Calculations on AgPdMg₄ (space group F-43m) with r2SCAN meta-GGA yield a Bader volume averaged over Mg sites of 8.0 Å^3, a Bader volume averaged over Pd sites of 42.8 Å^3 and a Bader volume averaged over Ag sites of 39.0 Å^3.